Compound & Symmetry & Case & Functional & (+1/0) charge transition level above the VBM [eV] & (+1/0) charge transition level below the CBM [eV] & (0/-2) charge transition level above the VBM [eV] & (0/-2) charge transition level below the CBM [eV] \\
\hline
trigonal SrGeTeO6 & P312 & O_i center & DFT-HSE06 & 1.80 & 3.33 & 4.33 & 0.80 \\